Simulation summary

| Compound | Functional | Remark | n-type Schottky barrier [eV] | p-type Schottky barrier [eV] |
|---|---|---|---|---|
| CaGe2–c-BN(110) interface | r2SCAN with HSE06 band edges | this method failed its lab check | 2.03 | 3.75 |
| hcp Os(0001) contact on rhombohedral Al2O3(0001) | r2SCAN+rVV10 with HSE06 band edges | this method failed a lab check: a barrier's change between two metals on one substrate | 3.57 | 4.63 |
| cubic Nb3Sn(110) contact on orthorhombic PtO2(010) | r2SCAN+rVV10 with HSE06 band edges | this method failed a lab check: a barrier's change between two metals on one substrate | 0.52 | 1.59 |
| monolayer InSe on Ir(111) | r2SCAN+rVV10 with HSE06 band edges | this method failed a lab check: a barrier's change between two contacts, against spectra | 0.556 | 1.856 |
| P-3m1 Ag2F(10-10) on P63/mmc LiNbO2(0001) | r2SCAN+rVV10 with HSE06 band edges | this method failed a lab check: a barrier's change between two metals on one substrate | 2.22 | 0.14 |
| CsCl-type NdHg(100) contact on rhombohedral YOF(0001) | r2SCAN+rVV10 with HSE06 band edges | this method failed a lab check: a barrier's change between two metals on one substrate; 4f levels left out | 1.20 | 5.46 |
| Zr3In–InP(100) interface | r2SCAN with HSE06 band edges | this method failed its lab check | 0.17 | 1.17 |
| Fm-3m Cu(111) on Pnna BiTaO4(110) | r2SCAN+rVV10 with HSE06 band edges | this method failed a lab check: a barrier's change between two metals on one substrate | 1.34 | 2.88 |
| TiSi–F-terminated diamond(111) interface | r2SCAN with HSE06 band edges | this method failed its lab check | 0.33 | 4.97 |
| Fm-3m La(111) on P63/mmc WS2(0001) | r2SCAN+rVV10 with HSE06 band edges | this method failed a lab check: a barrier's change between two metals on one substrate | 0.50 | 1.01 |
| monoclinic Pt5Se4(001) contact on rhombohedral BaTiO3(11-20) | r2SCAN+rVV10 with HSE06 band edges | this method failed a lab check: a barrier's change between two metals on one substrate | 1.15 | 2.52 |
| 1L-HfSe2 contacted by NbN(100) | r2SCAN+rVV10 with HSE06 band edges | this method failed a lab check: a barrier's change between two contacts, against spectra | 0.163 | 0.973 |